GdVO4 (space group Ia-3d) by r2SCAN (remark: the magnetic order is undecided) => max. atomic moment 6.89 Bohr magnetons, magnetization 0.00 T, energy of the lowest non-ferromagnetic order relative to the ferromagnetic state 0.0 meV per magnetic atom
MnFe6Co4Al (space group P4/nmm) by r2SCAN => max. atomic moment 3.02 Bohr magnetons, magnetization 2.07 T, magnitude of the spin polarization at the Fermi level 8 %, energy of the lowest non-ferromagnetic order relative to the ferromagnetic state 42 meV per magnetic atom
Sr3Ca2Pb3 (space group P6_3/mcm) by r2SCAN (remark: the magnetic order is undecided) => max. atomic moment 0.10 Bohr magnetons, magnetization 0.04 T, magnitude of the spin polarization at the Fermi level 20 %
GdBi17Sb6Se36 (space group Pm) by r2SCAN+rVV10 (remark: the magnetic order is undecided) => max. atomic moment 7.00 Bohr magnetons, magnetization 0.05 T, energy of the lowest non-ferromagnetic order relative to the ferromagnetic state 0.0 meV per magnetic atom
NiBO3 (space group R-3) by r2SCAN+U => max. atomic moment 1.62 Bohr magnetons, magnetization 0.28 T, energy of the lowest non-ferromagnetic order relative to the ferromagnetic state 17 meV per magnetic atom
NiIr2O6 (space group P321) by r2SCAN => max. atomic moment 1.02 Bohr magnetons, magnetization 0.22 T, magnitude of the spin polarization at the Fermi level 19 %, energy of the lowest non-ferromagnetic order relative to the ferromagnetic state -20 meV per magnetic atom
Ti2Ir2Au2Al (space group Immm) by r2SCAN (remark: the magnetic order is undecided) => max. atomic moment 0.22 Bohr magnetons, magnetization 0.06 T, magnitude of the spin polarization at the Fermi level 33 %, energy of the lowest non-ferromagnetic order relative to the ferromagnetic state 0.0 meV per magnetic atom
La2Co2Al (space group C2/c) by r2SCAN => max. atomic moment 1.08 Bohr magnetons, magnetization 0.00 T, magnitude of the spin polarization at the Fermi level 0.00 %, energy of the lowest non-ferromagnetic order relative to the ferromagnetic state -10.4 meV per magnetic atom
UTaC2 (space group Pnma) by r2SCAN => max. atomic moment 1.06 Bohr magnetons, magnetization 0.00 T, magnitude of the spin polarization at the Fermi level 0.00 %, energy of the lowest non-ferromagnetic order relative to the ferromagnetic state -15 meV per magnetic atom
Nb4Se9I4 (space group P4/nmm) by r2SCAN+rVV10 => max. atomic moment 0.30 Bohr magnetons, magnetization 0.00 T, energy of the lowest non-ferromagnetic order relative to the ferromagnetic state -2 meV per magnetic atom
CuPd(HCO3)(NO3)3 (space group P21) by r2SCAN+U+rVV10 (remark: the magnetic order is undecided) => max. atomic moment 0.70 Bohr magnetons, magnetization 0.05 T, energy of the lowest non-ferromagnetic order relative to the ferromagnetic state 0.0 meV per magnetic atom
GdCuGaGe24Si32P5 (space group P1) by r2SCAN (remark: the magnetic order is undecided) => max. atomic moment 6.99 Bohr magnetons, magnetization 0.06 T, energy of the lowest non-ferromagnetic order relative to the ferromagnetic state 0.0 meV per magnetic atom
KNb2O4 (space group Pmmn) by r2SCAN (remark: the magnetic order is undecided) => max. atomic moment 0.09 Bohr magnetons, magnetization 0.03 T, magnitude of the spin polarization at the Fermi level 27 %
K2Ba(VO)2(P2O7)2 (space group Cm) by r2SCAN+U (remark: the magnetic order is undecided) => max. atomic moment 0.71 Bohr magnetons, magnetization 0.00 T, energy of the lowest non-ferromagnetic order relative to the ferromagnetic state 0.0 meV per magnetic atom
CoMn2Ti3(PO4)6 (space group R3) by r2SCAN+U (remark: the magnetic order is undecided) => max. atomic moment 4.35 Bohr magnetons, magnetization 0.34 T, energy of the lowest non-ferromagnetic order relative to the ferromagnetic state -1 meV per magnetic atom
K6YZr4Se10 (space group P-1) by r2SCAN+rVV10 => max. atomic moment 0.46 Bohr magnetons, magnetization 0.00 T, energy of the lowest non-ferromagnetic order relative to the ferromagnetic state -6 meV per magnetic atom
Ba7BiCu4Ir4O24 (space group Pc) by r2SCAN+U (remark: the magnetic order is undecided) => max. atomic moment 1.13 Bohr magnetons, magnetization 0.02 T, magnitude of the spin polarization at the Fermi level 45 %, energy of the lowest non-ferromagnetic order relative to the ferromagnetic state -10 meV per magnetic atom
MnNb7S16 (space group Pmma) by r2SCAN+rVV10 => max. atomic moment 2.31 Bohr magnetons, magnetization 0.08 T, magnitude of the spin polarization at the Fermi level 18 %, energy of the lowest non-ferromagnetic order relative to the ferromagnetic state -31 meV per magnetic atom
Cu2TaO4 (space group P-1) by r2SCAN+U+rVV10 => max. atomic moment 0.68 Bohr magnetons, magnetization 0.00 T, energy of the lowest non-ferromagnetic order relative to the ferromagnetic state -6.7 meV per magnetic atom
Co3SbTe3Se2 (space group P2_1) by r2SCAN => max. atomic moment 0.96 Bohr magnetons, magnetization 0.13 T, magnitude of the spin polarization at the Fermi level 100 %, energy of the lowest non-ferromagnetic order relative to the ferromagnetic state 54 meV per magnetic atom
Sc5Hf3 (space group Amm2) by r2SCAN (remark: the magnetic order is undecided) => max. atomic moment 0.14 Bohr magnetons, magnetization 0.08 T, magnitude of the spin polarization at the Fermi level 18 %, energy of the lowest non-ferromagnetic order relative to the ferromagnetic state 2.6 meV per magnetic atom
AgMgGe22O47 (space group Pm) by r2SCAN => max. atomic moment 0.51 Bohr magnetons, magnetization 0.00 T, energy of the lowest non-ferromagnetic order relative to the ferromagnetic state -1 meV per magnetic atom
RuP (space group Pnma) by r2SCAN => max. atomic moment 0.26 Bohr magnetons, magnetization 0.00 T, magnitude of the spin polarization at the Fermi level 0.00 %, energy of the lowest non-ferromagnetic order relative to the ferromagnetic state -8 meV per magnetic atom
Gd3GaO (space group Pm-3m) by r2SCAN => max. atomic moment 7.01 Bohr magnetons, magnetization 0.00 T, magnitude of the spin polarization at the Fermi level 0.00 %, energy of the lowest non-ferromagnetic order relative to the ferromagnetic state -24 meV per magnetic atom
Mn11GaGe11BO36 (space group P1) by HSE06 (remark: the magnetic order is undecided) => max. atomic moment 4.23 Bohr magnetons, magnetization 0.08 T, energy of the lowest non-ferromagnetic order relative to the ferromagnetic state -21 meV per magnetic atom
Mo7Si16AsO48 (space group P1) by HSE06 (remark: the magnetic order is undecided) => max. atomic moment 1.00 Bohr magnetons, magnetization 0.01 T, energy of the lowest non-ferromagnetic order relative to the ferromagnetic state -14 meV per magnetic atom
CuMn15Se15Br (space group Cm) by HSE06 => max. atomic moment 4.40 Bohr magnetons, magnetization 0.07 T, energy of the lowest non-ferromagnetic order relative to the ferromagnetic state -82 meV per magnetic atom
KTi2Si4O12 (space group C2/m) by r2SCAN (remark: the magnetic order is undecided) => max. atomic moment 0.35 Bohr magnetons, magnetization 0.00 T, energy of the lowest non-ferromagnetic order relative to the ferromagnetic state 0.0 meV per magnetic atom
CaMnPt6Al2 (space group I4/mmm) by r2SCAN => max. atomic moment 4.24 Bohr magnetons, magnetization 0.00 T, magnitude of the spin polarization at the Fermi level 0.00 %, energy of the lowest non-ferromagnetic order relative to the ferromagnetic state -34 meV per magnetic atom
NiIrP6 (space group Pmmn) by r2SCAN (remark: the magnetic order is undecided) => max. atomic moment 0.25 Bohr magnetons, magnetization 0.00 T, magnitude of the spin polarization at the Fermi level 0.00 %, energy of the lowest non-ferromagnetic order relative to the ferromagnetic state -1 meV per magnetic atom
Co2AlC (space group P4/mmm) by r2SCAN => max. atomic moment 0.57 Bohr magnetons, magnetization 0.00 T, magnitude of the spin polarization at the Fermi level 0.00 %, energy of the lowest non-ferromagnetic order relative to the ferromagnetic state -10 meV per magnetic atom
AgNb3F18 (space group R-3) by r2SCAN+rVV10 (remark: the magnetic order is undecided) => max. atomic moment 1.00 Bohr magnetons, magnetization 0.08 T, energy of the lowest non-ferromagnetic order relative to the ferromagnetic state 0.0 meV per magnetic atom